We ran PW6B95-D3(BJ)//ωB97X-D3(BJ) on the gas-phase reaction MoO2(NH2)Cl + NH3 → MoO2(NH2)2 + HCl (remark: the same calculation in ωB97M-V missed its lab check on activation energies; the saddle lies below the separated products) and found that its activation enthalpy ΔH‡ at 298 K for the singlet pathway from isolated reactants is 58.4 kJ mol⁻¹.
When the V_{O}-C_{O} complex in monoclinic hafnia (P2_1/c, #14) (at O sites with 4 Hf neighbors (average 2.20 Å) and 3 Hf neighbors (average 2.08 Å), spin moment 0 μB in the +2 charge state and 1 μB in the +1 charge state, with the +1 charge state in a metastable structure) is calculated with DD-r²SCAN (remark: it has rearranged away from the named sites; one charge is never the lowest (negative U); one vibration describes it poorly; such barriers missed their lab check, and real ones can be far lower), the Marcus barrier for electron capture in charge state +2 is 0.02 eV.
When a Si vacancy with 2 extra H atoms near the SiO2/strained-Si0.75Ge0.25(001) interface, strained to Si (located in Si0.75Ge0.25, interface 1 at a distance of 0.9 Å) is calculated with HSE06 (remark: one site in one model; the defect moves or rebonds away from this site; includes a wider rearrangement of the stack; not checked against measurements), the E_pass (vs. H2 molecules, E_F at Si0.75Ge0.25 midgap, exothermic if negative) is -1.21 eV.
When P21/c HfO2 with 6.25% of the cations replaced by Ba and 12.5% by Nb (relaxed lattice parameters and positions (zero stress), one Hf26Nb4Ba2O64 SQS, no configurational averaging) is calculated with HSE06 (remark: not checked against measurements), the minimum pseudocubic lattice parameter is 5.149 Å, the middle pseudocubic lattice parameter is 5.197 Å and the longest pseudocubic lattice constant is 5.417 Å.
When an In atom (bonded to 5 O at 2.05 to 2.22 Å) in amorphous In-Zn-O with In:Zn = 5:1 (melt-quench model no. 7, without defects) is calculated with LAK on r²SCAN geometries (remark: such values missed their lab check, which had only other elements; a learned potential made the glass), the ¹¹⁵In NQCC (C_Q) is -208 MHz.
When a surface Si atom (bonded to 3 N, and to Cl of the adsorbate; 0.4 Å above the adsorbate-free surface's top heavy atom) beside reacted HCl (split into Cl (on Si) and H (on N)) on bare β-Si3N4(10-10) (coverage 0.76 per nm²) is calculated with PBEsol ΔSCF on r²SCAN+rVV10 geometries (remark: its lab check passed, but had no case like this; other products may be lower), the Si 2p3/2 core-level binding energy (CLBE, from the surface's pre-adsorption vacuum level, aligned to one measured peak) is 107.94 eV and the Si 2p3/2 BE shift from the substrate signal is 0.66 eV.
When B on Ge's site in α-quartz GeO2 (P3121) is calculated with HSE06, the distance of the B atom from the lattice site, charge 0 is 0.60 Å.
We ran PBEsol + non-self-consistent spin-orbit coupling on rescaled r²SCAN geometries on purple plague (Fm-3m, #225) (remark: not checked against measurements) and found that its area-normalised bulk conductance in the ballistic limit ([10-1] direction, 300 K) is 0.666 ×10¹⁵ S/m².
We ran G0W0@ωB97X-D3(BJ)//ωB97X-D3(BJ) on gaseous MoCl(NMe2) (name: chloro(dimethylamido)molybdenum) (remark: not checked against measurements) and found that its E_B of occupied level 7 (numbered from the HOMO, degenerate levels grouped) is 10.8 eV, its E_B of occupied level 8 (numbered from the HOMO, degenerate levels grouped) is 10.8 eV, its E_B of occupied level 9 (numbered from the HOMO, degenerate levels grouped) is 11.0 eV, its E_B of occupied level 10 (numbered from the HOMO, degenerate levels grouped) is 11.4 eV, its E_B of occupied level 11 (numbered from the HOMO, degenerate levels grouped) is 11.5 eV and its E_B of occupied level 12 (numbered from the HOMO, degenerate levels grouped) is 11.8 eV.
When wurtzite-structure ZnS with 50% of its cation sites occupied by Mg (σ = 0, Zn24Mg24S48 SQS (one configuration), homogeneous P reversal, wurtzite → h-BN-like → inverted wurtzite) is calculated with r²SCAN+rVV10 (remark: not checked against measurements), the ferroelectric switching energy barrier is 202.6 meV per formula unit and the relative energy of the reversed state (initial state = 0, dopants not redistributed) is 0.1 meV per formula unit.
We ran PBE0-D3(BJ)//ωB97X-D3(BJ) on the gas-phase dissociative electron attachment e⁻ + GaCl2(hfac) → GaCl(hfac)⁻ + Cl (hfac: hexafluoroacetylacetonato) (remark: not checked against measurements) and found that its thermodynamic energy threshold E_thr at 0 K is 1.27 eV.
We ran PBEsol (partly with r²SCAN force constants) + T-matrix and Boltzmann transport on a Hf_{Al} center in aluminum antimonide (defect charge +1, concentration 1e20 cm⁻³, carrier-phonon scattering not included) (remark: the same calculation in r2SCAN missed its lab check on dopants that give free carriers; the defect's scattering is probably a little low) and found that its ⟨τ_ph-def⁻¹⟩ at 0.5 THz (IFC perturbation only) is 0.25 ns⁻¹, its ⟨τ_ph-def⁻¹⟩ at 1 THz (IFC perturbation only) is 6.9 ns⁻¹, its ⟨τ_ph-def⁻¹⟩ at 1.5 THz (IFC perturbation only) is 98 ns⁻¹, its ⟨τ_ph-def⁻¹⟩ at 2 THz (IFC perturbation only) is 60 ns⁻¹ and its ⟨τ_ph-def⁻¹⟩ at 3 THz (IFC perturbation only) is 14 ns⁻¹.
We ran TASK on an O vacancy with added H near the interface of Al2O3 on In-terminated InAs(001) (0.4 Å into the amorphous Al2O3 from interface 1, the upper cation-terminated (001) face of InAs against Al2O3) (remark: one site in one model; one charge is only metastable; includes a wider rearrangement of the stack; the same calculation in HSE06 missed its lab check) and found that its E(+1/0) − E_V, with E_V of InAs is 1.64 eV and its E(+1/-1) − E_V, with E_V of InAs is 1.30 eV.
We ran RPBE//r²SCAN+rVV10 on siloxane-bridged α-quartz SiO2(0001) with 2.8 HBr/nm² adsorbed on the bare surface (periodic surface cell, 1.44 nm² in area) (remark: a rebuilt layer, which a real surface needn't reach) and found that its shift of the vacuum level from the unmodified surface, relative to the potential deep in the slab is -0.29 eV.
We ran optB88-vdW//rev-vdW-DF2 on splitting of chemisorbed AlH2Cl into adsorbed AlH2 and a chlorine adatom on Al-terminated Ni2Al3(10-11) (remark: the same calculation in rev-vdW-DF2 missed its lab check) and found that its activation energy from the adsorbed reactant is 0.26 eV and its E_TS relative to the gas-phase reactant is -2.10 eV.
We ran r²SCAN on a free-standing 1.25 nm diameter [2-1-10] nanowire of rhenium (P6_3/mmc, #194) (23 atoms/cell, 300 K, I ∥ wire axis) (remark: not checked against measurements) and found that its ballistic Landauer conductance is 18.5 G₀, its area-specific ballistic conductance G_bal/A is 1.17 ×10¹⁵ S/m², its specific ballistic conductance (G/A) divided by its bulk value is 1.05 and its conductivity normalised by its bulk value at the same constant τ is 0.827.
When a Cd_{Pb} center in rock-salt lead selenide (Fm-3m, #225) is calculated with DD-RSH-CAM, the nearest-neighbour Cd–Se distance, charge state 0 is 2.90 Å and the distance of the Cd atom from the lattice site, charge 0 is 0.02 Å.
We ran binary-encounter-Bethe (BEB) theory on G0W0 levels//ωB97X-D3(BJ) on gaseous SbH2Ph (name: dihydrido(phenyl)antimony) (remark: not checked against measurements) and found that its total electron-impact ionization cross section at 10 eV is 0.395 Å², its total electron-impact ionization cross section at 12 eV is 1.65 Å², its total electron-impact ionization cross section at 15 eV is 4.32 Å², its total electron-impact ionization cross section at 20 eV is 8.81 Å², its total electron-impact ionization cross section at 30 eV is 14.9 Å² and its total electron-impact ionization cross section at 50 eV is 19.2 Å².
We ran r²SCAN+rVV10 on an AbbA BcA HfSSe/GaSe bilayer, HfSSe on top with its Se plane facing GaSe, then Hf, then S (stacking listed bottom to top, anions in uppercase, layers strained to a common in-plane lattice constant) (remark: not checked against measurements) and found that its van der Waals gap (distance between facing atomic planes) is 3.228 Å, its potential step (top vacuum minus bottom vacuum) is 6.2 mV, its rigid-layer shear (C) mode frequency is 13.7 cm⁻¹, its interlayer breathing mode frequency in the rigid-layer approximation is 26.6 cm⁻¹ and its net number of electrons transferred per unit area from the lower layer to the upper layer is 1.53 ×10¹² cm⁻².
When an O vacancy with added H and OH near the interface of SiO2 on Si(001) (model 2) (0.8 angstroms inside the silicon from interface 1) is calculated with HISS (remark: one site in one model; one charge is only metastable; a lower structure may be missing; its rebonding leaves an atom further out short of a bond; the same calculation in HSE06 missed its lab check), the thermodynamic charge-state transition energy (0/-1) from the top of the silicon valence band is 3.64 eV, the thermodynamic charge-state transition energy (0/-2) from the top of the silicon valence band is 2.67 eV and the thermodynamic charge-state transition energy (-1/-2) from the top of the silicon valence band is 1.70 eV.
We ran HSE06 on the near-interfacial N_Si defect with H incorporated in HfO2-on-Si(001) (at a depth of 1.8 Å in Si, measured from interface 1 between its upper (001) face and HfO2) (remark: one site in one model; the passivant doesn't stay bonded at the defect) and found that its net spin moment, q = -1 is 1 μ_B and its highest Hirshfeld atomic spin density, on Si, q = -1 is 0.50 μ_B.
We ran HISS + one-dimensional multiphonon theory with HSE06 coupling on an Au_{In} center in bixbyite indium(III) oxide (In site with O coordination number 6 and average bond distance 2.18 Å, supercell moment 0 μB for charge +2, 1 μB for charge +1) (remark: one charge is never the lowest (negative U); the carrier changes its orbital on the way; the host also self-traps holes; other routes probably dominate; the repulsion is overstated; such values missed their lab check badly, and real capture can be far faster) and found that its hole-capture cross section of the +1 charge state at room temperature, direct multiphonon process is 8.9e-22 cm².
We ran r²SCAN+rVV10 on the ligand transfer O* + TiF4 → O-TiF3* + F*, which hands F to a top Al atom (originally bonded to 3 O) on pristine amorphous Al2O3 surface (periodic surface cell, 1.11 nm² in area) (remark: one patch of a glass that a learned potential made) and found that its Bader charge on the reacting O atom in the transition state is -1.49 e, its Bader charge on the reacting Al atom in the transition state is 2.58 e, its Bader charge on the reacting Ti atom in the transition state is 2.42 e and its Bader charge on the reacting F atom in the transition state is -0.88 e.
We ran HISS on the O_{i}-N_{Ge} complex in germanium (total magnetization (μB): 1 for q = 0, 0 for q = -1) (remark: from an extrapolated curve; such barriers missed their lab check, and real ones can be far lower) and found that its classical thermal barrier for electron capture from the 1D configuration-coordinate model, starting charge state 0 is 0.02 eV and its classical hole trapping barrier from configuration-coordinate potential energy curves, defect charge -1 before capture is 0.02 eV.
When the O_{i}-H_{i} complex in 4H-silicon carbide (P6_3mc, #186) (spin magnetic moments of 1 and 0 μB in charge states 0 and -1, respectively, metastable in charge state -1) is calculated with HISS (remark: one charge is never the lowest (negative U); such barriers missed their lab check, and real ones can be far lower), the classical thermal barrier for electron capture from the 1D configuration-coordinate model, starting charge state 0 is 0.11 eV and the Marcus barrier for electron capture in charge state 0 is 0.09 eV.
When a surface Zr atom (bonded to 7 O, and to S of the adsorbate; 1.5 Å below the adsorbate-free surface's top heavy atom) beside reacted MeSH (split into CH3S (on Zr) and H (on O)) on clean (-111) face of ZrO2 in the monoclinic phase (0.75 nm⁻² coverage) is calculated with PBEsol ΔSCF on r²SCAN+rVV10 geometries (remark: its lab check passed, but had no case like this; other products may be lower; less sure for a transition metal in a compound), the Zr 3d5/2 BE shift from the substrate signal is 0.01 eV.
We ran PBEsol on r²SCAN geometries on Cd diffusing interstitially in ditungsten carbide (P-31m, #162) (remark: not checked against measurements) and found that its in-plane migration barrier, (001) plane is 1.31 eV, its migration barrier in all three dimensions is 3.27 eV and its formation energy of the highest transition state for Cd migration, referenced to bulk Cd is 8.36 eV.
We ran r²SCAN on the 15 O atoms (those within 4 Å of the defect) at an O vacancy holding one H (charge +1; as H on metal; the missing O was bonded to 1 In and 2 Ga; nearest metals Ga at 2.0 Å, In at 2.1 Å, Ga at 2.2 Å, Ga at 3.1 Å and In at 3.6 Å) in non-crystalline In–Ga–Zn oxide with [In]:[Ga]:[Zn] = 1:4:1 (remark: not checked against measurements; a learned potential made the glass; without the cell's charged background, about 0.2 eV higher per unit of positive charge) and found that its mean initial-state O 1s core-level shift (CLS) in binding energy vs. the same atoms without the defect is -0.04 eV.
We ran r²SCAN ΔSCF on r²SCAN+rVV10 geometries on a surface As atom (bonded to 3 Ga, and to Ti of the adsorbate; 0.3 Å below the adsorbate-free surface's top heavy atom) beside the adsorbed product of the step TiCl4 → TiCl3* + Cl* on pristine GaAs(110) (0.74 nm⁻² coverage) (remark: its lab check passed, but had no case like this; its calibration, in a metal, may not carry over; the product may have lower forms) and found that its As 3d5/2 core-level binding energy (CLBE, from the surface's pre-adsorption vacuum level, aligned to one measured peak) is 45.94 eV.
We ran r²SCAN+rVV10 + harmonic transition-state theory on rescaled rev-vdW-DF2 geometries and vibrations on bulkward diffusion of O at ε-TaN(10-11) (N termination) (weakest-bound of 8 O adatoms per supercell (9.5 atoms/nm²), from its preferred subsurface site in the top 2.15 Å to its preferred site 2.15 to 4.3 Å below the surface, others still adsorbed) (remark: not checked against measurements; the layer reconstructs the surface, and other reconstructions may be lower; a whole plane shifted sideways, so it may depend on the slab's size; the saddle leads to a state with a displaced host atom) and found that its log₁₀(k/s⁻¹) at 200 °C is -13.7, its log₁₀(k/s⁻¹) at 300 °C is -9.0 and its log₁₀(k/s⁻¹) at 400 °C is -5.8.
We ran HSE06 on r²SCAN+rVV10 geometries on La-doped polar orthorhombic (Pca2_1) Hf0.5Zr0.5O2 with La on 6.25% of cation sites, compensating vacancies on 1.56% and uncompensated vacancies on 1.56% of the O sites (relaxed lattice parameters and positions (zero stress), one Hf15Zr15La2O62 SQS, no configurational averaging) (remark: not checked against measurements) and found that its calculated band gap (counting any defect levels) is 1.11 eV.
When tetragonal (P42/nmc) HfO2 co-doped with 9.38 at.% Y and 9.38 at.% V (cation basis) (relaxed lattice parameters and positions (zero stress), one Hf26Y3V3O64 SQS, no configurational averaging) is calculated with r²SCAN+rVV10 (remark: not checked against measurements), the minimum pseudocubic lattice parameter is 5.063 Å, the middle pseudocubic lattice parameter is 5.089 Å and the longest pseudocubic lattice constant is 5.183 Å.